Simulation summary

According to BEEF-vdW against the same mixture relaxed again, hexagonal Mg2Ni3Pt (space group No. 194) (compare: mixture) has a BEEF-vdW energy relative to the mixture of competing phases of 32 meV atom⁻¹.

At the BEEF-vdW against the same mixture relaxed again level, monoclinic KCu3WS4 (space group No. 4) (compare: mixture) shows a BEEF-vdW energy relative to the mixture of competing phases of 26 meV atom⁻¹.

At the BEEF-vdW against the same mixture level, majindeite (Mg2Mo3O8) (compare: mixture) shows a BEEF-vdW energy relative to the mixture of competing phases of -116 meV atom⁻¹.

According to BEEF-vdW against the same mixture relaxed again, triclinic CaSc8SiS10 (space group No. 1) (compare: mixture) has a BEEF-vdW energy relative to the mixture of competing phases of 38 meV atom⁻¹.

According to BEEF-vdW against the same mixture relaxed again, tetragonal TaNiPd2 (space group No. 139) (compare: mixture) has a BEEF-vdW energy relative to the mixture of competing phases of 35 meV atom⁻¹.

At the BEEF-vdW against the same mixture relaxed again level, tetragonal CePt8 (space group No. 139) (compare: mixture) shows a BEEF-vdW energy relative to the mixture of competing phases of 47 meV atom⁻¹.

According to BEEF-vdW against the same mixture relaxed again, hexagonal ScHfZr3C4Sb (space group No. 186) (compare: mixture) has a BEEF-vdW energy relative to the mixture of competing phases of 45 meV atom⁻¹.

At the BEEF-vdW against the same mixture relaxed again level, tetragonal LaAl4 (space group No. 139) (compare: mixture) shows a BEEF-vdW energy relative to the mixture of competing phases of 13 meV atom⁻¹.

According to BEEF-vdW against the same mixture relaxed again, orthorhombic WReCo2P2 (space group No. 31) (compare: mixture) has a BEEF-vdW energy relative to the mixture of competing phases of 23 meV atom⁻¹.

At the BEEF-vdW against the same mixture relaxed again level, orthorhombic Hf3Si4AsTe (space group No. 63) (compare: mixture) shows a BEEF-vdW energy relative to the mixture of competing phases of 7 meV atom⁻¹.

According to BEEF-vdW against the same mixture, tetragonal SrNi4Sb2 (space group No. 140) (compare: mixture) has a BEEF-vdW energy relative to the mixture of competing phases of 1 meV atom⁻¹.

At the BEEF-vdW against the same mixture relaxed again level, Y7Th2C3N3F6 (space group Cm) (compare: mixture) shows a BEEF-vdW energy relative to the mixture of competing phases of 21 meV atom⁻¹.